First-principles data

When the (001) surface of Hf3Nb2C3N2 (I4/mmm) (11.3 Å film) is calculated with HSE, the calculated Eg is 0.00 eV. We ran r²SCAN on Sc2CoIn (P4/mmm, no. 123) and found that its density of electronic states g(E) within roughly 0.2 eV on either side of the Fermi level is 0.424 states/eV per atom, its average Fermi velocity is 4.526 10⁵ m/s, its spin polarisation near the Fermi level is -0.51 % and its maximum atom-resolved spin moment is 1.572 Bohr magnetons. We ran GGA-PBEsol on a neutral Sn(Y) center in La2Y2Sn2O (I4/mmm, no. 139) (35-atom cell, chemical potentials of the pure elements) and found that its defect formation energy is 1.98 eV. We ran HSE06+D3(BJ) on a Bi(Te) center (next to 1 Ti and 2 Zr) in ZrTiTe4 (P2/m, no. 10) (site fraction 1/16) (remark: doubtful: it includes the strain energy of another functional's geometry) and found that its energy of substitution is 1.48 eV.